Task: estimate the DD-RSH-CAM result for Sn incorporated on the As sublattice in icosahedral boron arsenide (B6As).
Answer: transition level above valence band (+1/0) 0.33 eV, transition level below conduction band (+1/0) 3.21 eV, transition level above valence band (0/-1) 1.20 eV and transition level below conduction band (0/-1) 2.34 eV

Q: What does r2SCAN+SOC give for LaTeCl [P4/nmm] (remark: The undoped crystal's own electrons and holes change the coefficient by 10 μV/K or more up to 10¹⁹ per cm³ at 900 K, and the second set's often at heavier doping and lower temperature too. Those values hang on the gap, and on giving electrons and holes the same relaxation time. r2SCAN usually makes a gap too narrow. HSE06 gives these bands a gap of 0.89 eV)?
A: The undoped conductivity over relaxation time (300 K) is 1.8e-06 ×10¹⁸ per Ω m s.

Task: estimate the r2SCAN with HSE06 band edges result for a vacant Zr site in ordered Hf0.5Zr0.5O2 [P21, No. 4].
Answer: emission width at 300 K (electron capture at charge -3) 0.77 eV

Q: What does r2SCAN+rVV10 give for the TaRuSb(110)/Cu2O(110) interface?
A: The work of separation is 2.28 J/m² and the interface dipole is 0.63 eV.

Task: estimate the r2SCAN+rVV10 result for the MgGeAs2(001)/Ge(100) interface, coincidence cell 3.
Answer: work of separation 1.30 J/m² and interface dipole 0.13 eV

Q: What does r2SCAN+rVV10 give for the TaBO4(110)/ZnSiO3(100) interface?
A: The work of separation is 0.56 J/m² and the interface dipole is 1.06 eV.

Q: What does DFT-HSE06 give for Cd incorporated on the Ge site in non-crystalline O0.6667Ge0.3333 (average over sites) (remark: this method missed its lab check; a learned potential made the glass)?
A: The vertical level above valence band (charge -1 to 0) is 0.93 eV and the vertical level below conduction band (charge -1 to 0) is 4.31 eV.

Q: What does DFT-r2SCAN give for orthorhombic Mg2Sr3Ba2 [Cmmm, No. 65]?
A: The states at Fermi level is 0.69 per eV per atom and the unenhanced Sommerfeld coefficient is 11.41 mJ/(mol K²).

Task: estimate the DFT-r2SCAN result for monoclinic AuCuLa2 [P21/m, No. 11].
Answer: quadrupole coupling size (Au) 290 MHz and highest NQR line (Au) 145 MHz

Task: estimate the DFT-r2SCAN result for orthorhombic Zn3La3Ca2 [Immm, No. 71].
Answer: energy of formation -0.2 eV per atom

Task: estimate the r2SCAN+SOC result for tetragonal GaFe15Ge4 [P4/mmm, No. 123].
Answer: magnetic anisotropy constant 0.11 MJ/m³, magnetic anisotropy energy 0.012 meV per magnetic atom, magnetic anisotropy field 0.16 T, magnetic hardness parameter 0.21 and bound on the energy product 209 kJ/m³

Q: What does r2SCAN+SOC give for holes in LaNbO3(TeO3) [P-1] (remark: The holes are so heavy that they may hop rather than move in bands, which the calculation assumes)?
A: The Seebeck coefficient at 300 K (doping 1e+21 per cm³) is 92 μV/K.

Task: estimate the r2SCAN with HSE06 band edges result for Pm on In's site in In4Sn3O12 [P1] (site 1a at 0 0 0, in the growth that favours it most) (remark: further charges may be stable).
Answer: formation energy with Fermi level at valence band top (charge 0) 0.86 eV

Task: estimate the DFT-r2SCAN result for the 197Au Mössbauer spectrum of tetragonal AuWHf2 [P4/mmm, No. 123].
Answer: quadrupole splitting (Au) -2.39 mm/s, field gradient Vzz (Au) -22.5 ×10²¹ V/m² and field gradient's asymmetry (Au) 0.00

Task: estimate the DFT-r2SCAN result for tetragonal SnIr2Si2 [I4/mmm, No. 139].
Answer: field gradient Vzz (Ir) -17.0 ×10²¹ V/m², field gradient's asymmetry (Ir) 0.00, quadrupole coupling size (Ir) 336 MHz and highest NQR line (Ir) 168 MHz

Task: estimate the r2SCAN with HSE06 band edges result for Ti on Nb's site in KNaLaNbO5 [P4/nmm] (in the growth that favours it most) (remark: further charges may be stable).
Answer: formation energy with Fermi level at valence band top (charge +1) -0.06 eV, formation energy with Fermi level at valence band top (charge 0) 0.93 eV and formation energy with Fermi level at valence band top (charge -1) 2.24 eV